a-InGaZnO₄, O atom (bonded to 1 In, 1 Ga and 2 Zn; to 1 In, 1 Ga and 1 Zn without the defect; 3.79 Å from the defect) at an O vacancy (charge +2; the missing O was bonded to 1 In, 1 Ga and 1 Zn; nearest metals In at 2.1 Å, Ga at 2.3 Å, Zn at 2.4 Å, In at 3.0 Å and In at 3.4 Å) | LAK on r2SCAN geometries (remark: such values missed their lab check; a learned potential made the glass) | nuclear quadrupole coupling constant C_Q of ¹⁷O: 3.40 MHz